When interstitial O in amorphous In-Ga-Zn oxide (In:Ga:Zn = 1:1:4) (mean over sites) is calculated with DFT-r2SCAN (remark: a learned potential made the glass; not checked against measurements, and a related check on crystals missed; the RPA puts such levels lower in energy), the transition level (-2/0) below E$_{c}$ is 0.84 eV. When O on Se's site next to P on Se's site in 2H-WSe2 [P63/mmc] (2H polytype, at the measured lattice, charge -1, atom: W with 1 O at 2.07 Å, 1 P at 2.44 Å and 4 Se at 2.52 to 2.56 Å, 2.1 Å from the defect) is calculated with r2SCAN ΔSCF (remark: such values missed their lab check, which had only other elements), the W 4f XPS chemical shift relative to the defect-free host is -0.32 eV, the W 4f initial-state CLS vs. defect-free bulk is -0.35 eV and the final-state term of the W 4f CLS (referenced to the defect-free bulk) is 0.03 eV. We ran HSE06 band edges on the r2SCAN+rVV10 line-up on a shorted capacitor of wurtzite GaN (0001) between N-ended MoN(0001) electrodes (8 cation planes thick, NiAs-type MoN strained to fit the film, abrupt single-domain model) (remark: this method missed its lab check; an electrode reconstructed; carriers spilled into the film in r2SCAN+rVV10, so barriers and fields reflect a pinned band edge, not the interface; in GaN, electron barriers came out too high and hole barriers too low) and found that its electron barrier height for polarization directed away from the interface is -0.36 eV, its E$_{C}$ − E$_{F}$ at the interface that the polarisation points towards is 2.02 eV, its hole Schottky barrier height with polarization pointing away from the interface is 3.56 eV and its hole injection barrier at the electrode to which the polarization points is 1.18 eV. We ran transition-state theory on r2SCAN+rVV10 on the reaction [CHO2]* + HfCp(NMe2)3 → NMe2* + [CHO2]Hf(C5H5)(NMe2)2* (HfCp(NMe2)3 = (cyclopentadienyl)tris(dimethylamido)hafnium) at a full inhibitor layer of HCOOH (bound by HCOOH + OH* → CHO2* + H2O; 6.7 per nm²), less one molecule per cell, on a-HfO$_{2}$ with a surface OH coverage of 6.7 per nm² (1.19 nm² surface unit cell, gas-phase pressure of 10 Pa) (remark: not checked against measurements; from a constrained structure, not a true saddle; one patch of a glass that a learned potential made; the top may be a constrained point on the way into the layer; with estimated vibrations) and found that its k$_{B}$ T² d ln k/dT for the reaction from the adsorbed state at 250 °C is 0.55 eV, its log10 A (s⁻¹), reaction from the adsorbed state, 250 °C is 8.1, its log k (base 10, k in s⁻¹) for the surface reaction from the adsorbed state at 250 °C is 2.8, its decadic logarithm of the reverse reaction rate constant, k in s⁻¹, at 250 °C is 5.2 and its log10 of the forward rate per site in s⁻¹ at 250 °C, ignoring the reverse reaction is -3.2. When an S atom (bonded to H and C, and to Ni of the surface) of intact adsorbed MeSH on pristine NiAl (110) facet (at a coverage of 1.08/nm²) is calculated with r2SCAN ΔSCF on r2SCAN+rVV10 geometries (remark: its lab check passed, but had no case like this), the S 2p3/2 core-level binding energy relative to E$_{F}$ (calibrated against one experimental peak) is 163.79 eV. When Sc3RhC4 [C2/m] (r2SCAN structure, axes c < a < b) is calculated with PBEsol + Boltzmann transport with a constant mean free path (remark: not checked against measurements), the transverse orbital magnetoresistance ratio averaged over three axes for field times mean free path of 100 T nm is 4.0 %, the transverse orbital magnetoresistance ratio averaged over three axes for field times mean free path of 1000 T nm is 81 %, the orbital contribution to the longitudinal magnetoresistance at Bλ = 100 T nm, averaged over x, y and z is 1.5 % and the orbital contribution to the longitudinal magnetoresistance at Bλ = 1000 T nm, averaged over x, y and z is 19 %. We ran r2SCAN+rVV10 on the reaction O-H* + RuCp2 → O-Ru(C5H5)* + CpH (RuCp2 = bis(cyclopentadienyl)ruthenium) at a full inhibitor layer of (dimethylamino)trimethylsilane (bound by SiMe3(NMe2) + H* → SiC3H9* + C2H7N; 2.8 per nm²) on a-SiO$_{2}$ with a surface OH coverage of 4.1 per nm² (A = 1.45 nm² per cell) (remark: one patch of a glass that a learned potential made; the slab has a lower form) and found that its atoms-in-molecules (AIM) charge of the reacting O atom at the transition state is -1.44 e, its atoms-in-molecules (AIM) charge of the reacting H atom at the transition state is 0.41 e, its atoms-in-molecules (AIM) charge of the reacting Ru atom at the transition state is 0.83 e and its atoms-in-molecules (AIM) charge of the reacting C atom at the transition state is -0.18 e. We ran PBEsol on rescaled r2SCAN geometries on a free-standing (010) slab, 0.62 nm thick, of TiSi$_{2}$ [#70] (shortest axis: a, longest axis: c, atomic layers: 9, termination: Si on both faces (cut 0.72 Å above the next Ti layer), top-face adsorbate: ordered Cl, coverage: 4.9 atoms/nm², temperature: 300 K, transport direction: [100]) (remark: not checked against measurements) and found that its ballistic conductance divided by width (G$_{b}$/W) is 2.55 G₀/nm, its ballistic conductance normalised to cross-sectional area is 0.322 ×10¹⁵ S/m², its ballistic conductance per area normalized to the bulk value is 0.479, its ratio of electrical conductivity to that of the bulk for a common constant relaxation time is 0.241 and its ballistic conductance relative to the clean film along the same crystal direction is 0.640. When the reaction Al* + 3 HCl(g) + 2 PMe3(g) → Al vacancy holding 3 H + AlCl3(PMe3)2(g) at a top Al atom (originally bonded to 3 O) on bare α-Al2O3(0001) (1.37 nm² cell) is calculated with rev-vdW-DF2//r2SCAN+rVV10 (remark: not checked against measurements), the overall ΔE per removed atom is -3.48 eV. When the reaction ScCl* + F* + HCl(g) → ScCl2* + HF(g) at a top Sc atom (originally bonded to 6 F) on ScF3(100) at its sixfold site (1.62 nm² cell) is calculated with HSE06-D3(BJ)//r2SCAN+rVV10 (remark: not checked against measurements), the energy change on ligand uptake is 0.08 eV. When the reaction Hf* + 4 F* + SiBr4(g) → Hf vacancy + HfF3Br(g) + SiFBr3(g) at a top Hf atom (originally bonded to 6 F) on HfF$_{4}$ (100) surface (surface area of 1.52 nm² per cell) is calculated with HSE06-D3(BJ)//r2SCAN+rVV10 (remark: r2SCAN+rVV10 missed its lab check on which materials etch), the overall ΔE per removed atom is 2.93 eV. When SiF$_{2}$I$_{2}$* on the Ni-terminated δ-Ni$_{2}$Si(100) surface (axes b < a < c) is calculated with rev-vdW-DF2, the shortest adsorbate-to-substrate I–Ni bond distance is 2.53 Å, the F–Si bond length in the adsorbate is 1.59 Å and the Si–I bond length in the adsorbate is 2.47 Å.